Simulation summary

monoclinic Cs3Bi2NbV2O12 (C2/c, No. 15) by r²SCAN -> calculated minimum direct band gap 3.55 eV
hexagonal TaNbN2 (P63/mmc, No. 194) by r²SCAN -> mean atomic volume 10.8 Å3/atom
monoclinic FeNi8 (C2/m, No. 12) by r²SCAN -> mean atomic volume 10.7 Å3/atom
orthorhombic RbNa2AgSc2Te5 (Cmcm, No. 63), temperature: 300 by Boltzmann equation in PET-MAD, on a structure that the potential relaxed and DFT didn't -> off-diagonal share of the lattice thermal conductivity at 300 K in an MLIP-based BTE calculation 19.46 %, fractional four-phonon scattering rate Γ4/Γ_tot of heat-carrying phonons at 300 K from the Boltzmann transport equation (BTE) using an ML interatomic potential 13.0 %, mean free path above which phonons carry half of the heat at 300 K (Boltzmann transport, machine-learned potential) 10.6 nm, MLIP lattice thermal conductivity in the a direction at 300 K from the phonon BTE 1.07 W/(m K), b-axis lattice thermal conductivity at 300 K (machine-learned interatomic potential, phonon BTE) 0.53 W/(m K), lattice contribution to the c-axis thermal conductivity at 300 K from Boltzmann transport theory with a machine learning potential (MLP) 0.75 W/(m K)
PaCoGe (F-43m), (100) surface, no spin by r²SCAN -> work function 3.55 eV
tetragonal Na2Li2Ni2Si17 (I41/amd, No. 141), without spin polarization by HSE -> heat of formation -0.06 eV per atom
beta-Na2S2 by r2SCAN+rVV10 -> ρ_calc 2.12 g/cm^3, energy above the convex hull of competing phases -14 meV/atom, E_coh per atom 3.11 eV per atom [experiment: density 2.05 g/cm³ (β, Li2O2 type)]
cubic K2TaSbO6 (Fm-3m, No. 225) by HSE -> net magnetization 0.00 μB per atom
rhombohedral Lu3Mg2N4 (R-3m, No. 166) by GGA-PBEsol -> mean atomic volume 12.6 Å3/atom
trigonal BeGe4Te5 (P3m1, No. 156) by r2SCAN+rVV10 -> calculated minimum direct band gap 0.97 eV
monoclinic Cs3Cu5O4 (P21, No. 4) by r2SCAN+U -> bulk modulus K 21 GPa
tetragonal W3B4 (P-4m2, No. 115) by r²SCAN -> shear elastic modulus 182 GPa, Young's modulus 465 GPa
rhombohedral AgTaO3 (R-3c, No. 167), gap: HSE06, wavelength: 193, period: 100, width: 30, height: 150 by an index that was given by hand (remark: with an index that was given by hand) -> ER of the wire-grid polarizer (WGP) at 193 nm 55.0 dB, wire grid polarizer transmission (193 nm) 28 %, thin-film refractive index (n) at λ = 193 nm 2.22, 193 nm k value of the film 1.15
Sc3Sb2Te (Immm) by r2SCAN+rVV10 -> bulk modulus K 71 GPa
InGaSe2 (P-6m2) by HSE -> calculated bandgap energy 1.39 eV
CeZr7O16 (I-4m2) by r²SCAN -> bulk modulus K 185 GPa
chalcopyrite MgSiAs2 by r2SCAN, quasi-harmonic to first order -> thermal expansion coefficient along the c axis at 300 K calculated with r2SCAN -2.8 ×10⁻⁶ K⁻¹
(102)-oriented tetragonal Mg3Rh4Al surface (I41/amd, No. 141) by r²SCAN -> γ_surf 1.83 J/m2
orthorhombic Cu3NiPd2O6 (Pmna, No. 53) by r²SCAN -> heat of formation -0.78 eV per atom
AgAuHg (P3m1) by r2SCAN+rVV10, from the Fermi surface -> mean plasma frequency 7.66 eV
tetragonal AgPb2Zn2GaW2O12 (I41/acd, No. 142) by r2SCAN+U, harmonic -> lowest optical phonon frequency at Γ from r2SCAN+U (negative if imaginary) -7 cm-1, r2SCAN+U maximum zone-center phonon frequency without the nonanalytic correction 840 cm-1, lowest phonon frequency at cell-doubling wave vectors (r2SCAN+U, negative if imaginary) 12 cm-1, highest r2SCAN+U phonon frequency 840 cm-1
tetragonal CsMg3GeBi (P4/nmm, No. 129), temperature: 300 by r²SCAN -> c-axis κ_lat at 300 K from first-principles Boltzmann transport (r²SCAN) 0.72 W/(m K)
(011)-oriented orthorhombic LuYCo4 surface (Immm, No. 71) by r²SCAN -> γ_surf 1.60 J/m2
hexagonal HgMo3S6 (P6322, No. 182), temperature: 900, bands: hse06, carriers: holes, doping: 19 by r2SCAN's bands fitted to HSE06's (with spin-orbit coupling) -> HSE06 band gap of the underlying bands, including spin–orbit coupling 1.26 eV